Simulation summary

Compound, Symmetry, Case, Method, Remark, Result
otherwise H-terminated Si(001)-(2×1), -, "reaction SiH3CH3(g) → SiH2CH3* + H* (dissociative adsorption) at the two atoms of one dimer (bare Si and bare Si), 2.36 nm² cell", r2SCAN+rVV10, not checked against measurements, "binding energy before reaction (negative if bound) -0.47 eV; reaction energy with the separated reactants as the zero of energy, to the product -2.42 eV"
amorphous Si₃N₄ with surface densities of 4.3 NH₂ and 4.3 NH per nm², -, "reaction RuCpEt(CO)2 → Ru(C5H5)Et(CO)* + CO (RuCpEt(CO)2 = dicarbonyl(cyclopentadienyl)(ethyl)ruthenium) at a full inhibitor layer of acetic acid (bound by AcOH + NH2* → C2H3O2* + NH3; 4.3 per nm²), 1.16 nm² cell, gas at 10 Pa", transition-state theory on r2SCAN+rVV10, not checked against measurements; a higher saddle may lie on the way; its edge-sharing tetrahedra may be unusually reactive; no saddle was found; one patch of a glass that a learned potential made; the products lie above the transition state; the slab has a lower form; with estimated vibrations, "log10 of the net turnover frequency in s⁻¹ at 150 °C, neglecting competing reactions -29.4; log10 of the net turnover frequency in s⁻¹ at 250 °C, neglecting competing reactions -24.3; log10 of the net turnover frequency in s⁻¹ at 350 °C, neglecting competing reactions -20.7"
one Mo adatom on pseudomorphic 2 ML Mo/Ta(110), -, -, r2SCAN+rVV10, the added element's arrangement is assumed, "adatom–Mo bond length (shortest) at the lowest-barrier diffusion transition state 2.32 Å; saddle-point height over the outermost atom of the clean surface, lowest-energy hopping path 1.76 Å; QTAIM (Bader) charge at the saddle point of the lowest-barrier hop -0.10 e; adatom spin moment magnitude (Hirshfeld) at the lowest-barrier hopping saddle point 0.00 μ_B"
NH₃-assisted hydrolysis of the Si–O bond in the SiO₂ cluster model Si(OSiH₃)₂F-OSiH₃ in aqueous solution, -, "3 further explicit waters, etchant at 1 mol/L, associative path", ωB97M-V/C-PCM//B3LYP-D4, this method missed its lab check, ΔG‡ at 25 °C (maximum rise in G from the reactants or any prior minimum) 60.1 kJ mol⁻¹; log10 of the pseudo-first-order Eyring rate constant per bond in s⁻¹ at 25 °C and 1 mol/L etchant 2.3
loss of Cl⁻ from gaseous Al(CF₃)Cl₂⁻ to give Al(CF₃)Cl, -, -, ωB97M-V//ωB97X-D3(BJ), not checked against measurements, dissociation energy at 0 K 2.98 eV
a-InGaZnO₄ cooled at a rate of 270 × 10¹² K/s, -, "O atom (bonded to 1 In, 1 Ga and 2 Zn; 3.57 Å from the defect) at interstitial H (charge -1; as a hydroxyl; nearest metals Ga at 2.3 Å, Ga at 2.3 Å, Zn at 2.4 Å, Zn at 2.5 Å and In at 3.2 Å)", HSE06 on r2SCAN geometries, "such values missed their lab check; a learned potential made the glass; metals trap two of the electrons, and in HSE06 such forms are almost never as stable as charge +1; includes a lasting rearrangement of the glass", ¹⁷O NMR quadrupolar coupling parameter C_Q 1.77 MHz
wurtzite zinc oxide, -, "Zn-site Cu, charge 0, spin 1/2, about Cs symmetry, nucleus: O with 1 Cu at 1.89 Å and 3 Zn at 1.99 Å, 1.89 Å from the atom with the most spin", hybrid DFT (HSE06), its structure isn't quite that of the measured centre, oxygen-17 hyperfine interaction tensor eigenvalue closest to zero -24.8 MHz; ¹⁷O HFC principal value A_ii (second largest in magnitude) -24.8 MHz; largest-magnitude principal value of the ¹⁷O hyperfine tensor -77.2 MHz; core contribution to the ¹⁷O Fermi contact term 13.8 MHz
orthorhombic LaNiSn₂, #63, "r2SCAN structure, axes a < c < b", PBEsol + Boltzmann transport with a constant mean free path, the same calculation in r2SCAN missed its lab check, Hall carrier concentration n_H at 295 K (from the magnitude of the mean R_H) 2.12 ×10²² cm⁻³; Hall mobility per nanometre of carrier mean free path (T = 295 K) 1.63 cm² V⁻¹ s⁻¹
the reaction CH3C(CH3)CHC(CH3)CH3* → Hdmpd* + H* on Ru(10-11), -, "Hdmpd: 2,4-dimethyl-1,3-pentadiene", harmonic transition-state theory on rev-vdW-DF2, this method missed its lab check on barriers, "200 °C forward rate constant, log10(k/s⁻¹) 12.2; 300 °C forward rate constant, log10(k/s⁻¹) 12.5; 400 °C forward rate constant, log10(k/s⁻¹) 12.7; common logarithm of the rate constant of the back reaction in s⁻¹ per site, at 300 °C and unit coverages 5.0"
a free-standing (100) film of 5 cation layers cut from polar orthorhombic (Pca21) ZrO2, -, "polar axis c, bare", r2SCAN on r2SCAN+rVV10 geometries, not checked against measurements; it may have no barrier to the lower form; only metastable, E_surf (mean of both faces) 1.49 J m⁻²; energy measured from that of the bulk P21/c monoclinic structure 528.7 meV per cation; abs. face-to-face vacuum-level offset 0.01 eV
the reaction Al(Me-amd)(C2H5)2* → Al(Me-amd)(C2H5)* + C2H5* on Al/Co-terminated CoAl(110), -, "Me-amd: N,N'-dimethylacetamidinate", RPBE//rev-vdW-DF2, "the reactant is unbound in this method, so this means little", "intrinsic activation energy of the surface step, from the adsorbed reactant 0.55 eV"
intermediate in the aqueous cleavage of the Si-H bond of Si(SiH3)(CH3)(OH)-H (a cluster model of silicon with carbon) by water, -, "3 further explicit waters, in pure water, associative path; at this point: adduct", ωB97M-V/SMD//B3LYP-D4, -, Wiberg bond order (WBO) of the silicon–hydrogen bond to the leaving group 0.75; IAO charge on the central Si atom 1.12 e; leaving H atom charge (IAO) -0.30 e
bcc Mo Σ7(321)[1̄11] symmetric tilt GB with Si solute, -, "substituting for Mo, 5.38 solute atoms per nm²", PBEsol + Landauer transport, the same calculation in r2SCAN missed its lab check on pure metals' clean boundaries; the solute changed the boundary's structure; may not be converged, additional specific resistance due to the solute 0.406 fΩ m²; area-normalized resistance 1.14 fΩ m²; average electron reflection coefficient 58.5 %; Landauer conductance per unit cross-sectional area 0.5113 ×10¹⁵ S/m²
"SF6 adsorbed on Si0.5Ge0.5(100)-(2×1), with one Cl on each dimer atom", -, "coverage 0.82 per nm², intact", ωB97M-V//r2SCAN+rVV10, not checked against measurements; one random arrangement of the alloy, adsorption energy E_ads (negative = exothermic) -0.19 eV
amorphous In-Ga-Zn oxide (In:Ga:Zn = 2:2:1), -, "O atom (bonded to 1 In, 2 Ga and 1 Zn at 1.89 to 2.21 Å), defect-free, quenched sample 5", HSE06 on r2SCAN geometries, "such values missed their lab check; a learned potential made the glass; the sign means little, as η is near 1", ¹⁷O NMR quadrupolar coupling parameter C_Q -1.41 MHz
polar Pca2₁ HfO₂ containing Dy on 6.25% of cation sites together with compensating O-site vacancies on 1.56% of O sites, -, "stress-free, one quasi-random Hf30Dy2O63 cell, uniform polarization reversal with the polar and spacer layers swapping roles", r2SCAN+rVV10, not checked against measurements, "energy of the polarization-reversed state with respect to the starting state, for a fixed dopant arrangement 16.8 meV per formula unit; c-axis spontaneous polarization, half the polarization change on switching 49.5 μC/cm2"
*AlCl₃ → *AlCl₂ + *Cl on the Al/Ni-terminated NiAl(110) facet, -, -, rev-vdW-DF2, this method puts whole depositions too far uphill, reaction energy at infinite separation of the adsorbed species 0.25 eV
R-type 2L-WSe₂ in a sliding-induced stacking transition from AbA BcB to AbA CaC, -, "under a vertical pressure of 2 GPa, sites lettered from the bottom, anions in capitals", r2SCAN+rVV10, not checked against measurements, lattice const. (fixed to the 1L value) 3.303 Å; change in electrostatic potential difference across the slab (vacuum above minus vacuum below) 146.9 mV; reversible 2D polarisation P_⊥ (half the absolute change in perpendicular dipole moment per unit area) 0.650 pC/m; barrier to relative in-plane translation of the layers 26.31 meV per unit cell; activation energy per unit area for layer sliding 2.784 meV Å⁻²; critical shear stress for interlayer sliding 732 MPa
"Si(nPr)(OMe)3 adsorbed on W(110), with half a layer of O in threefold hollows (2×1)", -, "coverage 0.59 per nm², intact", rev-vdW-DF2, not checked against measurements, adsorption energy E_ads (negative = exothermic) -1.34 eV
the reaction CF2C(O)CC(CF3)O* → CF3C(O)CC(CF)O* + F* on Cu(111), -, -, harmonic transition-state theory on r2SCAN+rVV10//rev-vdW-DF2, the same calculation in rev-vdW-DF2 missed its lab check on barriers, "200 °C forward rate constant, log10(k/s⁻¹) 6.1; 300 °C forward rate constant, log10(k/s⁻¹) 7.4; 400 °C forward rate constant, log10(k/s⁻¹) 8.2; common logarithm of the rate constant of the back reaction in s⁻¹ per site, at 300 °C and unit coverages 4.8"
polar orthorhombic (Pca21) ZrO2 with uncompensated vacancies on 6.25% of the O sites, -, "stress-free, Zr32O60 cell, uniform polarization reversal through the tetragonal structure", DFT (r2SCAN), the same calculation in r2SCAN+rVV10 missed its lab check; probably an upper bound; real films switch at far lower fields, "homogeneous-switching coercive field from the path's steepest slope, forward 10.6 MV/cm; backward intrinsic coercive field (maximum-slope estimate from the switching path) 10.8 MV/cm"
w-aluminum nitride, -, "vacancy on the N sublattice neighboring N-site O, charge -1, spin 1/2, about Cs symmetry, nucleus: N with 4 Al at 1.86 to 1.91 Å, 3.46 Å from the atom with the most spin, mean of 2 alike", DD-PBE0 on HSE06 geometries, -, isotropic hyperfine parameter A_iso of ¹⁴N 23.2 MHz; dipolar hyperfine coupling T of ¹⁴N (A∥ = A_iso + 2T) 2.42 MHz; ¹⁴N quadrupole coupling constant e²qQ/h 0.21 MHz; spin density integrated over the atom's Voronoi cell 0.055 electrons
α-quartz silica, #154, "Si-site C, charge +1, C1 symmetry, local vibrational mode: the 2nd highest of 2", DFT (r2SCAN), "its lab check passed, but had no case like this", vibrational frequency in the harmonic approximation 1499 cm-1; vibrational frequency in the harmonic approximation with the defect's C labelled as ¹³C rather than ¹²C 1461 cm-1
gaseous Mo(allyl)⁻, -, "quintet, anion of: (allyl)molybdenum", r2SCAN-D4//ωB97X-D3(BJ), a ground state's spin is unsure, electronic energy at spin multiplicity 7 referenced to multiplicity 5 0.26 eV